DFT results

When the Σ3 (111)[1-10] symmetric tilt CSL boundary in CsCl-type RuAl with Ru substituted by W (one solute atom per 0.62 nm²) is calculated with r2SCAN (remark: not checked against measurements), the segregation energy from a substitutional site in bulk RuAl (negative if bound) (most stable site) is -0.80 eV.